Computed values

amorphous form of InGaZnO4, O atom (bonded to 1 In, 1 Ga and 2 Zn; to 1 In, 1 Ga and 1 Zn without the defect; 2.52 Å from the defect) at an O vacancy holding one H (charge +1; as H on metal; the missing O was bonded to 3 In and 1 Zn; nearest metals Zn at 2.1 Å, In at 2.1 Å, In at 2.6 Å, In at 2.8 Å and Ga at 3.0 Å)
functional: HSE06 on r2SCAN geometries
remark: such values missed their lab check; a learned potential made the glass; the structure isn't a minimum in HSE06
quadrupole coupling C_Q of ¹⁷O: 2.94 MHz

amorphous In-Ga-Zn-O (In:Ga:Zn = 4:2:3), O atom (bonded to 2 In and 1 Zn; 3.72 Å from the defect) at an O vacancy holding two H (charge 0; as two H on metals; the missing O was bonded to 3 In; nearest metals In at 1.9 Å, In at 2.2 Å, In at 2.3 Å, Zn at 2.9 Å and Zn at 3.2 Å)
functional: LAK on r2SCAN geometries
remark: such values missed their lab check; a learned potential made the glass
quadrupole coupling C_Q of ¹⁷O: 4.39 MHz

amorphous In-Ga-Zn-O (In:Ga:Zn = 2:2:1), O atom (bonded to 4 In and 1 Ga; 3.06 Å from the defect) at interstitial H (charge -1; as H on metal; nearest metals Zn at 1.6 Å, In at 2.1 Å, Ga at 2.7 Å, In at 2.8 Å and In at 3.3 Å)
functional: LAK on r2SCAN geometries
remark: such values missed their lab check; a learned potential made the glass; usually not the lowest form at this charge; includes a lasting rearrangement of the glass
quadrupole coupling C_Q of ¹⁷O: 2.12 MHz